First-principles data

LAK + Landauer transport run on Mo at the Σ5 (310)[001] symmetric tilt grain boundary in bcc W, substituting for W, 6.3 solute atoms per nm² (remark: the same calculation in r2SCAN missed its lab check on pure metals' clean boundaries; may not be converged) finished: excess specific resistance relative to the clean boundary = -0.080 fΩ m², area-specific resistance = 1.21 fΩ m², mean electron reflectance = 48.0 %, Landauer conductance per unit cross-sectional area = 0.3982 ×10¹⁵ S/m²
PBEsol + Landauer transport run on Ta-doped Σ7 (321)[1̄11] symmetric tilt grain boundary of fcc Cu, substitutional at Cu site, 1.05 solute atoms/nm² (remark: the same calculation in r2SCAN missed its lab check on pure metals' clean boundaries; may not be converged) finished: excess specific resistance relative to the clean boundary = 0.184 fΩ m², area-specific resistance = 0.339 fΩ m², mean electron reflectance = 28.0 %, Landauer conductance per unit cross-sectional area = 0.8250 ×10¹⁵ S/m²